Simulation summary

r²SCAN+rVV10 gives a shorted ferroelectric capacitor of (001)-oriented Hf0.5Zr0.5O2 (space group Pca2_1) with SrO-terminated SrVO3(001) electrodes (8 cation planes thick, ordered alloy, cubic perovskite SrVO3 strained to fit the film, abrupt single-domain model, polarization counted from cubic fluorite) (remark: not checked against measurements; the electrode is strained by up to 6.8%; sensitive to spin) a dielectric displacement at the film centre of 62.7 μC cm⁻².